{"compound": "GeSe", "space_group": "No. 186", "method": "TM", "remark": "doubtful: it includes the strain energy of another functional's geometry", "ΔE relative to Pmma [meV per atom]": 172.3}
{"compound": "NiIn5", "space_group": "No. 123", "method": "vdW-DF3-opt2", "remark": "doubtful: it includes the strain energy of another functional's geometry", "ΔE relative to Pmma [meV per atom]": 43.17}
{"compound": "NbCo", "space_group": "No. 166", "method": "MS-PBEl", "remark": "doubtful: it includes the strain energy of another functional's geometry", "ΔE relative to Pmma [meV per atom]": 262.0}
{"compound": "MoAg", "space_group": "No. 221", "method": "TPSS", "remark": "doubtful: it includes the strain energy of another functional's geometry", "ΔE relative to Pmma [meV per atom]": 453.2}